crystal & symmetry & system & method & result \\
\hline
Mg6NPSb2 & No. 225 & - & SevenNet-l3i5 (machine-learned potential) & longitudinal wave speed c_L in a polycrystal 5.044 km/s; speed of sound (shear waves, polycrystal) 2.845 km/s; Debye temperature from elastic wave velocities 348.2 K \\
AsIn5NP3 & No. 44 & uniaxially strained by -1% along [100] & GFN1-xTB (tight binding) & lowest ω_opt(Γ) (< 0 if imaginary) 25.03 1/cm \\